DFT results

Q: What does r²SCAN-D4/SMD//B3LYP-D4 with no outer waters give for the aqueous-phase conversion of [TaO(C3H2O4)(OH)2(H2O)]⁻ to [Ta(C3H2O4)(C3H3O4)(OH)3]⁻ by C3H4O4 with release of H2O (ligand, in any protonation state: malonate) (remark: not checked against measurements, and ωB97M-V/SMD's mean absolute error on binding constants is 9.3 log units)?
A: The base-10 logarithm of the equilibrium constant at 25 °C is 5.3.

Task: estimate the ωB97M-V/SMD//B3LYP-D4 with 12 explicit outer waters result for ligand substitution in aqueous medium ([Sb(OH)3] + C10H16N2O8 ⇄ [Sb(C10H13N2O8)] + 3 H2O) (ligand, in any protonation state: ethylenediaminetetraacetate) (remark: not checked against measurements, and ωB97M-V/SMD's mean absolute error on binding constants is 2.5 log units).
Answer: base-10 logarithm of the equilibrium constant at 25 °C 6.7 and standard reaction free energy ΔG° at 25 °C -38.1 kJ mol⁻¹